At the HSE06 level, Sc<sub>Hf</sub>–F<sub>i</sub> in baddeleyite-type HfO<sub>2</sub> (remark: Sc_Hf–F_i can rearrange into a lower defect; shallow levels aren't counted) shows a q<sub>min</sub> (most negative stable charge) of -2 e.

According to HSE06, Hf on Al's site in alpha-Al2O3 in R-3c (remark: some electrons of Hf_Al(-2) may be the host's own; shallow levels aren't counted) has a q<sub>min</sub> (most negative stable charge) of -2 e.

According to HSE06, B<sub>Ga</sub>–Ga<sub>i</sub> in wurtzite GaN (remark: the host may rearrange around B_Ga–Ga_i(-1); shallow levels aren't counted) has a q<sub>min</sub> (most negative stable charge) of -1 e.

At the HSE06 level, Y vacancy in cubic Y2O3 in Ia-3 (remark: shallow levels aren't counted) shows a q<sub>min</sub> (most negative stable charge) of -3 e.

At the HSE06 level, Al<sub>Zr</sub>–Sr<sub>Zr</sub> in monoclinic ZrO<sub>2</sub> in #14 (remark: shallow levels aren't counted) shows a q<sub>min</sub> (most negative stable charge) of -3 e.

At the HSE06 level, P on Si's site next to a vacancy of Hf in HfSiO4 in I41/amd (remark: P_Si–v_Hf(-5) may not be converged; P_Si–v_Hf can rearrange into a lower defect; shallow levels aren't counted) shows a q<sub>min</sub> (most negative stable charge) of -5 e.

At the HSE06 level, Hf<sub>Si</sub>–V<sub>Si</sub> in alpha-quartz SiO<sub>2</sub> in #154 (remark: Hf_Si–v_Si(-4) can rearrange into a lower defect; Hf_Si–v_Si(-4) has rearranged away from the named sites; Hf_Si–v_Si(-4) may not be converged; Hf_Si–v_Si can rearrange into a lower defect; shallow levels aren't counted) shows a q<sub>min</sub> (most negative stable charge) of -4 e.

At the HSE06 level, C<sub>N</sub>–Mg<sub>Al</sub> in w-AlN (remark: shallow levels aren't counted) shows a q<sub>min</sub> (most negative stable charge) of -2 e.